Simulation summary

crystal; symmetry; system; lab value; method; remark; result
TaSi5C3Ge3; P3m1; -; -; LDA (VWN); -; density of states N(E) averaged over approximately EF ± 0.4 eV 0.317 states/eV per atom
2H-WSe2; P63/mmc; at 1.5 GPa; WSe2 (P63/mmc) at ambient pressure: band gap = 1.2 eV (indirect); GW (G0W0 from PBE); -; calculated band gap 1.12 eV
ZrAl; R-3m; lattice parameters set to TiAl values; -; RPBE; -; "density of states N(E) averaged over approximately EF ± 0.2 eV 0.816 states/eV per atom; average electron speed at the Fermi level 5.040 10⁵ m/s"
Zn2PI; -; sheet; -; PBEsol+D3(BJ); doubtful; VBM depth below vacuum 3.67 eV
Sc2InN3; I4/mmm; under uniaxial strain of -0.75% in the [001] direction; -; DFT (PBE); -; volume 12.0 Å^3/atom
ordered Cd0.5Zn0.5Se; P3m1; at a pressure of 4 GPa; -; Stillinger-Weber (force field); -; frequency of the lowest Γ-point optical mode (negative values denote imaginary frequencies) 80.84 cm-1
AlB3N4; P3m1; -1% isotropic strain within the (11-20) plane; -; GFN1-xTB (tight binding); -; calculated band gap 1.36 eV
ordered Sr0.5Ca0.5; P4/mmm; -; -; DFT (r2SCAN); -; volume 49.6 Å^3/atom